Formula; Symmetry; System; Theory; Remark; A_iso(¹³⁹La) [MHz]; Anisotropic HF constant b of ¹³⁹La (defined by A∥ = a + 2b) [MHz]
hexagonal La2O3; P-3m1; vacancy of O next to a vacancy of O, charge +1, spin 1/2, on the O site with 6 La at a mean 2.73 Å and the O site with 4 La at a mean 2.39 Å, about Cs symmetry, nucleus: La with 6 O at 2.33 to 2.74 Å, 6.69 Å from the atom with the most spin; PBEsol on HSE06 geometries; "hardly checked against measurements for such a metal; the orbital term is left out, and may be large; the isotropic part lacks core polarization"; 40.4; 11.3